* boron nitride (F-43m, #216), V_N-C_B, charge +1, spin 1/2, about C3v symmetry, nucleus: B with 4 N at 1.55 to 1.59 Å, 2.54 Å from the atom with the most spin, mean of 6 alike: HSE (remark: in a test radical the isotropic part was over 25% off the all-electron value) a_iso(¹¹B) 1.48 MHz, dipolar hyperfine coupling T of ¹¹B (A∥ = a_iso + 2T) 1.07 MHz